Simulation summary

an O vacancy with 2 N in place of 2 O beside it near the interface of amorphous Al2O3 on amorphous InGaZn4O7, 0.1 Å into the amorphous Al2O3 from interface 1
functional: TASK
remark: one site in one model; shallow levels aren't counted; involves a charge at which two N have bonded as N2 or its anion; the defect moves or rebonds away from this site; includes a wider rearrangement of the stack
most stable defect charge state with the Fermi energy at the amorphous InGaZn4O7 valence-band edge: 6 e